formula, symmetry, observed, functional, remark, compression modulus [GPa]
SiGe5C6, "P31m, No. 157", -, PBEsol, -, 172
ordered Cs0.5K0.5HF2, "I422, No. 97", -, PBE+D3, doubtful: the cell is unstable against strain in DFT, 28
NbTi2N3, "Pmmm, No. 47", -, PET-OMat-S (machine-learned potential), -, 274
gamma′-Co3Al, -, -, PET-OMat-S (machine-learned potential), -, 171
ordered K0.5Na1.5BaSnO4, "P1, No. 1", -, MACE-MPA-0 (machine-learned potential), -, 50
ordered Cs0.25Rb0.75AsO2, "Pm, No. 6", -, MACE-MPA-0+D3(BJ) (machine-learned potential), -, 22
MgZnO2, P4/mmm, -, PW91, -, 162
α-germanium(II) telluride, -, bulk modulus = 49.9 GPa, PET-OMAD-S (machine-learned potential), -, 40
Pd3Ir, "Pm-3m, No. 221", -, MACE-MPA-0 (machine-learned potential), -, 203
Mg2PCl, P-6m2, -, PBEsol, -, 51
ordered In0.5Ga0.5B3N2P2, "Cm, No. 8", -, PET-OMAD-S (machine-learned potential), -, 136
ordered LuTa0.5Nb0.5O4, "P2, No. 3", -, MACE-MPA-0 (machine-learned potential), -, 112
ordered LiTa0.5Nb0.5O3, "R-3, No. 148", -, PBEsol, -, 149
LaSi2NbO8, "I-4m2, No. 119", -, PBEsol, -, 186
Ti2NbHf2C5, "R3m, No. 160", -, PET-OMAD-S (machine-learned potential), -, 250
GaInS3, "R32, No. 155", -, PET-MAD-S 1.6 (machine-learned potential), -, 88
Sb4S3Te3, C2/m, -, PET-OMAD-S (machine-learned potential), -, 27
ordered Cd0.8Hg0.2S0.2Te0.8, "Imm2, No. 44", -, PET-MAD-S 1.6 (machine-learned potential), -, 40
PbZn2Cd2GeO8, "Pmm2, No. 25", -, MACE-MPA-0+D3(BJ) (machine-learned potential), -, 132
InGaAlN3, P3m1, -, PBEsol, -, 169
In2Ga2AlAs5, R3m, -, PBE, -, 56
Al8Y3La, "P-4m2, No. 115", -, PET-OMAD-S (machine-learned potential), -, 72
InGa3Sb4, P-43m, -, MACE-MPA-0 (machine-learned potential), -, 47
ordered YTa0.5Nb0.5O4, "P2, No. 3", -, MACE-MPA-0 (machine-learned potential), -, 138
Al2NiCoO6, "R3, No. 146", -, PET-OMat-S (machine-learned potential), -, 201
AlInO3, "Imma, No. 74", -, SevenNet-0 (machine-learned potential), -, 177
AlGa3PAs2Sb, Cm, -, MACE-MPA-0 (machine-learned potential), -, 63
ordered AlP0.25Sb0.5As0.25, "Pmm2, No. 25", -, PBEsol, -, 64
SrCaF4, P4/mmm, -, r²SCAN, -, 81
Ta2YLa5O14, "C2/m, No. 12", -, MACE-MPA-0 (machine-learned potential), -, 126
GeZnSnO4, "Imma, No. 74", -, SevenNet-0 (machine-learned potential), -, 117
NiMgTe4, "P2_1/c, No. 14", -, PET-OMat-S (machine-learned potential), -, 51